Calculated properties

Formula  Symmetry  Case  Theory  Ionization potential [eV]
Ba3B6O11F2  P2_1, #4  (10-1) surface, 3 O termination above O, from the bulk band edges  HSE06  7.6
AlCuGeS4  I-4, #82  (001) surface, Ge termination above 2 S, from the bulk band edges  r2SCAN  5.4
Ca2FeSbO6  P21/c  (10-1) surface, ending in 2 O over O, from the bulk band edges  r2SCAN+U  6.3
GaBa2SbS5  Pnma, #62  (100) surface, S termination above Sb, from the bulk band edges  r2SCAN+rVV10  6.2